formula	space group	system	measured	theory	remark	result
In4GaN5	I4/m	+0.8% uniaxial strain along [100]	-	GFN1-xTB (tight binding)	-	E_strained − E_unstrained 0.575 meV per atom; longitudinal stress in uniaxial tension (+) or compression (−) 1.594 GPa
orthorhombic ferrosoferric oxide (Fe3O4)	No. 63	at 5 GPa	-	r2SCAN	not the ground state	d_max from Fe to its first coordination shell 2.133 Å; volumetric change -2.184 %
cubic Ca-Mg-Co compound CaMgCo4	No. 216	[001] axis strained uniaxially by -0.75%	-	N12	-	D(E) averaged from about 0.2 eV below to about 0.2 eV above EF 1.381 states/eV per atom; spin polarization ratio near the Fermi energy -67.19 %; largest atomic spin magnetic moment 1.367 μ_B
monoclinic C2H6Cd	No. 14	shear strain of +4.5% between the [010] and [100] directions	-	r²SCAN+D3(BJ)	-	average electron effective mass 0.98 m_e
tetragonal strontium copper oxide (SrCu2O4)	No. 88	shear strain of +3.6% between the [110] and [001] directions	-	r2SCAN	doubtful: two programs disagree under PBEsol	harmonic average of the effective mass of holes over crystal directions 5.301 m_e
orthorhombic Ti-Cr-Al compound Ti6Cr5Al	No. 71	-	-	SevenNet-0 (machine-learned potential)	-	mean atomic volume 14.3 Å3/atom
triclinic C18H15IF3NO	No. 1	-	-	r²SCAN+D3(BJ)	-	mean atomic volume 10.5 Å3/atom
monoclinic Cs3RhClF5	No. 8	-	-	r2SCAN	-	formation energy -2.45 eV/atom
hexagonal Rh-Cu-Pt compound RhCu6Pt	No. 187	-	-	r2SCAN	-	K0 187 GPa
Zr2GeC MAX phase	P63/mmc	+1.5% biaxial strain in the (0001) plane	-	MS2	-	D(E) averaged from about 0.2 eV below to about 0.2 eV above EF 0.376 states/eV per atom
orthorhombic C2N2S	No. 61	biaxial ε∥ = +2%, (100) plane	-	GW (G0W0 from PBE)	-	calculated lowest direct band-gap energy E_dir 6.879 eV
TaV2Ni6Zn3	Cmmm	-	-	PBEsol	-	D(E) averaged from about 0.4 eV below to about 0.4 eV above EF 0.649 states/eV per atom; G_VRH 87.21 GPa; aggregate Young's modulus Y (VRH) 227.8 GPa; Voigt-Reuss-Hill Poisson ratio ν_VRH 0.306; polycrystalline P-wave velocity 5.677 km/s; transverse sound velocity vt of the polycrystalline aggregate 3.000 km/s
rock salt aluminium nitride	-	[001] axis strained uniaxially by +0.75%	-	MEAM (force field)	-	E_strained − E_unstrained 0.551 meV per atom; longitudinal stress in uniaxial tension (+) or compression (−) 2.699 GPa
Ta2GaC MAX phase	P63/mmc	-1% biaxial strain in the (0001) plane	-	r2SCAN	-	mean atomic volume 14.0 Å3/atom
monoclinic cesium potassium thallium chloride (CsK2TlCl4)	No. 10	biaxial ε∥ = +1.5%, (010) plane	-	LDA	-	mean atomic volume 31.2 Å3/atom
Pt	Fm-3m	-	-	LAK	-	D(E) averaged from about 0.2 eV below to about 0.2 eV above EF 1.873 states/eV per atom; average Fermi velocity 3.999 10⁵ m/s
orthorhombic C2N2O	No. 64	-	-	rVV10	doubtful: two programs disagree under rVV10	mean atomic volume 16.5 Å3/atom
tetragonal Mg-Ru-Cu compound Mg2RuCu	No. 123	biaxial ε∥ = +1%, (110) plane	-	PBEsol	-	D(E) averaged from about 0.2 eV below to about 0.2 eV above EF 0.453 states/eV per atom; average Fermi velocity 4.482 10⁵ m/s; E_strained − E_unstrained 1.577 meV per atom; average in-plane normal stress (+ tensile, − compressive) 1.771 GPa
orthorhombic silver tin antimonide (AgSn2Sb)	No. 74	-	-	r2SCAN	-	formation energy 0.16 eV/atom
rhombohedral nickel zinc oxide (Ni4ZnO8)	No. 166	-	-	r2SCAN	-	D(E) averaged from about 0.4 eV below to about 0.4 eV above EF 0.289 states/eV per atom; spin polarization ratio near the Fermi energy 11.69 %; largest atomic spin magnetic moment 1.631 μ_B
monoclinic barium arsenide (BaAs3)	No. 14	keeping the BaP3 lattice	-	rMS-RPBEl	-	average electron effective mass 0.60 m_e
rhombohedral bismuth indium telluride (BiInTe3)	No. 160	-	-	r2SCAN	-	ρ 7.335 g/cm3; mean distance to the closest neighbouring atom 3.090 Å; unit-cell parameter a 4.415 Å; cell length c 28.43 Å; average distance from the In site to its 6 nearest neighbors 3.102 Å
TlRbLi2Te2	P4mm	-	-	PBEsol	doubtful	average electron effective mass 0.39 m_e
tetragonal magnesium tin oxide (MgSn3O4)	No. 107	shear strain of +3.6% between the [110] and [001] directions	-	r²SCAN+D3(BJ)	-	mean distance to the closest neighbouring atom 2.119 Å; minimum distance from Sn to its nearest neighbors 2.180 Å; d_max from Sn to its first coordination shell 2.276 Å
monoclinic yttrium scandium nitride (YScN2)	No. 5	biaxial ε∥ = -1%, (010) plane	-	MACE-MPA-0+D3(BJ) (machine-learned potential)	-	E_strained − E_unstrained 3.544 meV per atom; average in-plane normal stress (+ tensile, − compressive) -4.466 GPa
monoclinic manganic fluoride (MnF3)	No. 15	AFM ↑↓↑↓	MnF3 (monoclinic, C2/c): ordered moment 4 μB (for Mn, neutron diffraction)	WC	-	D(E) averaged from about 0.4 eV below to about 0.4 eV above EF 0.591 states/eV per atom; largest atomic spin magnetic moment 3.355 μ_B; ΔE vs. the calculation with initially parallel spins 294.4 meV per Mn atom
CrCo	Pnma	-	-	r2SCAN	-	mean atomic volume 10.5 Å3/atom
triclinic Ga2Al2PSb3	No. 1	ordering with P1 symmetry, 42% of pairs unlike	-	PBEsol	-	formation energy -0.17 eV/atom
orthorhombic Mn-Li-Au compound MnLi4Au	No. 65	-	-	HSE03	not the ground state	D(E) averaged from about 0.4 eV below to about 0.4 eV above EF 0.376 states/eV per atom; largest atomic spin magnetic moment 4.525 μ_B
AgGaS2	R3m	on the lattice of AgAlS2	-	r2SCAN	-	average electron effective mass 0.30 m_e
InSb3Al4N8	R3m	-	-	PET-OMat-S (machine-learned potential)	-	lowest optical-branch frequency at the BZ center (negative for an imaginary mode) -32.33 cm-1
cubic strontium zirconium titanium oxide (Sr2ZrTiO6)	No. 225	-	-	PBEsol	-	formation energy -3.29 eV/atom